Calculated properties

crystal & symmetry & system & theory & remark & result \\
\hline
Cs3Rb2AuSb2 & R-3m, no. 166 & - & r2SCAN & - & hole mass (harmonic mean over directions) 1.028 m_e; shear modulus (Hill average) 7.09 GPa; Young's modulus (Hill average) 18.46 GPa; elastic constant C11 29.35 GPa; elastic constant C12 11.82 GPa; elastic constant C13 4.85 GPa \\
zinc metasilicate & Ibam, no. 72 & substitutional Sn on the Si site, with 25% tin & M06-SX & - & calculated widest gap near the Fermi level 4.870 eV; calculated gap between filled and empty levels 4.870 eV \\
TiMo2S6 & Cm, no. 8 & nanosheet, 2 layers thick & HISS & - & calculated band gap 0.62 eV \\
TiNi2Si2 & P4/nmm, no. 129 & - & vdW-DF3-opt1 & - & density of states within about 0.2 eV of the Fermi level 0.587 states/eV per atom \\
La3Ag2Zn & - & (110)-cut slab, ~11 Å thick ({110} of the parent cubic lattice), outermost La replaced by Y & PBEsol+D3(BJ)-ATM & - & work function 3.32 eV \\
(010)-oriented ordered Mg0.5Hg0.5S surface & Pmc21, no. 26 & film 14.0 angstroms in thickness & r2SCAN+rVV10 & - & electron affinity 4.64 eV \\
Ta2WMoS8 & P3m1, no. 156 & neutral W-on-Ta antisite (site 1 of 2), supercell size: 48 atoms, reference: pure elements & PET-OMAD-S (machine-learned potential) & doubtful: it includes the strain energy of another functional's geometry & defect formation energy 0.59 eV \\
Y4Ga2O & I4/mmm, no. 139 & neutral Y-on-Ga antisite, 35-atom supercell & SG4 & - & density of states within about 0.4 eV of the Fermi level 0.677 states/eV per atom \\
InAl2N3 & R3, no. 146 & neutral vacancy on the N sublattice (site 4 of 4), 24-atom supercell & PBEsol & doubtful & net spin moment of the cell 0.122 μB; largest spin moment on one atom 0.009 μB \\
Te2As2S & P-1 & sheet, 2 layers & mBEEF & - & ionization potential 5.54 eV \\
(10-10)-oriented Li2BaMg2Si2 surface & R-3m, no. 166 & film 5.2 angstroms in thickness & PBEsol & - & work function 2.75 eV \\
TiW2Mn & F-43m & (110) surface, 4.3 Å film & MACE-MPA-0 (machine-learned potential) & - & surface energy 2.48 J/m² \\
(001)-oriented RhCo surface & C2/m, no. 12 & film 4.3 angstroms in thickness & r2SCAN & - & work function 4.72 eV \\
(10-10)-oriented TaIrRh surface & P63/mmc, no. 194 & film 3.8 angstroms in thickness & PBEsol & - & surface energy 2.56 J/m² \\
Pb6SSe2Te3 & P3m1, no. 156 & substitutional In on the Pb site (site 1 of 6), 1 out of 18 & HSE06 & doubtful: it includes the strain energy of another functional's geometry & substitution energy 0.73 eV \\
(11-20)-oriented NaBeP surface & P63/mmc, no. 194 & film 5.5 angstroms in thickness & HSE06 & - & electron affinity 2.83 eV \\